Calculated properties

According to r2SCAN, the (010) surface of Y5ZrSb6 (C2/m) (19.3 Å film) has a surface energy of 1.10 J/m2.
At the MACE-MPA-0 (machine-learned potential) level, Cs2CdNiF6 (Fm-3m) (remark: not the ground state) shows a bulk modulus of 55 GPa.
According to r²SCAN+D3(BJ), a neutral Ir monovacancy (v_{Ir}) in monoclinic IrVO5 (C2/c) (28-atom cell) has a density of states within about 0.4 eV of the Fermi level of 0.313 states/eV per atom, a spin polarisation near the Fermi level of -17.35 %, a net spin moment of the cell of 2.912 μB and a largest spin moment on one atom of 0.737 μB.
According to MS1, trigonal ZnBeSeTe (P3m1) has a calculated band gap of 1.77 eV.
At the AM05 level, a Pt substitutional on Ni (PtNi) (site 2 of 3) in tetragonal Ni3RuTi4 (P4/mmm) (1 in 12) (remark: doubtful: it includes the strain energy of another functional's geometry) shows a substitution energy of -0.91 eV.
According to r²SCAN+D3(BJ), monoclinic ordered In0.25Ga0.75SbSeTe2 (Pm) has an energy of formation of -0.25 eV/atom.
At the OFR2 level, Ga substituting for B in V5BGe3 (P63/mcm) (1 in 4) (remark: doubtful: it includes the strain energy of another functional's geometry) shows a substitution energy of 1.99 eV.
According to r2SCAN, hexagonal CaSr3Ba3(0001) surface (P63/m) (10.3 Å film) has a calculated band gap of 0.00 eV.